{"formula": "KAuSb", "sg": "Pmmn, no. 59", "xc": "r2SCAN", "density [g/cm³]": 6.13, "energy above competing phases [meV/atom]": -11, "cohesive energy [eV/atom]": 2.77}
{"formula": "Sr3V2O8", "sg": "R-3m, no. 166", "xc": "r2SCAN", "density [g/cm³]": 4.48, "energy above competing phases [meV/atom]": -101, "cohesive energy [eV/atom]": 6.01}
{"formula": "Ca3Ni11B4", "sg": "P6/mmm, no. 191", "xc": "r2SCAN", "density [g/cm³]": 6.33, "energy above competing phases [meV/atom]": 20, "cohesive energy [eV/atom]": 4.87, "states at Fermi level [per eV per atom]": 0.46}
{"formula": "K2AuSb", "sg": "Cmcm, no. 63", "xc": "r2SCAN+rVV10", "density [g/cm³]": 5.02, "cohesive energy [eV/atom]": 2.70}
{"formula": "YbNi4B", "sg": "P6/mmm, no. 191", "xc": "r2SCAN", "density [g/cm³]": 9.65, "energy above competing phases [meV/atom]": -29, "cohesive energy [eV/atom]": 4.86, "states at Fermi level [per eV per atom]": 1.05}
{"formula": "Cs3CoF6", "sg": "P-1, no. 2", "xc": "r2SCAN+U", "density [g/cm³]": 4.67}
{"formula": "Cs2S", "sg": "Pnma, no. 62", "expt.": "density 4.19 g/cm³ (direct density measurement), cohesive energy 2.74 eV per atom (heats of formation)", "xc": "PBE", "density [g/cm³]": 3.90, "energy above competing phases [meV/atom]": 22, "cohesive energy [eV/atom]": 2.50}
{"formula": "Fr2TlBr5", "sg": "P4/mmm, no. 123", "xc": "r2SCAN+rVV10", "density [g/cm³]": 5.24, "energy above competing phases [meV/atom]": 26}
{"formula": "Na3NbSe4", "sg": "P-421c, no. 114", "xc": "PBE", "density [g/cm³]": 3.70, "energy above competing phases [meV/atom]": -36, "cohesive energy [eV/atom]": 3.56}
{"formula": "Rb2Fe3S4", "sg": "Ibam", "xc": "r2SCAN", "density [g/cm³]": 3.76, "energy above competing phases [meV/atom]": -2, "cohesive energy [eV/atom]": 3.98}
{"formula": "Rh2Cu", "sg": "P-3m1, no. 164", "xc": "PBE", "density [g/cm³]": 11.03, "energy above competing phases [meV/atom]": 46, "cohesive energy [eV/atom]": 4.95, "states at Fermi level [per eV per atom]": 1.09}
{"formula": "Fe2PdO4", "sg": "I41/amd", "xc": "r2SCAN+U", "density [g/cm³]": 5.82, "energy above competing phases [meV/atom]": 273, "states at Fermi level [per eV per atom]": 0.45}
{"formula": "YMn4Ni8", "sg": "P6/mmm, no. 191", "xc": "r2SCAN", "density [g/cm³]": 7.73, "energy above competing phases [meV/atom]": 63, "cohesive energy [eV/atom]": 4.41, "states at Fermi level [per eV per atom]": 0.68}
{"formula": "V2F5", "sg": "C2/c, no. 15", "xc": "r2SCAN", "density [g/cm³]": 3.76, "cohesive energy [eV/atom]": 5.10}
{"formula": "MnCo4Ni", "sg": "P-3m1", "xc": "r2SCAN", "density [g/cm³]": 8.54, "cohesive energy [eV/atom]": 4.51, "states at Fermi level [per eV per atom]": 0.924}
{"formula": "VCoNi", "sg": "Imm2, no. 44", "xc": "r2SCAN", "density [g/cm³]": 8.29, "energy above competing phases [meV/atom]": 89, "cohesive energy [eV/atom]": 4.76, "states at Fermi level [per eV per atom]": 0.91}